First-principles data

Calculations on gaseous YCl2(NCO)⁺ (doublet, cation of: dichloro(isocyanato)yttrium) with ωB97X-D3(BJ) yield a minimum center–ligand bond length r(Y–Cl) of 2.357 Å, a longest Y–Cl distance from the central atom to a ligand of 2.443 Å, a r(Y-N) of 2.224 Å, a θ(Cl–Y–Cl) of 117 degrees, a narrowest Cl–Y–N angle of 68 degrees and a largest ∠Cl–Y–N of 114 degrees.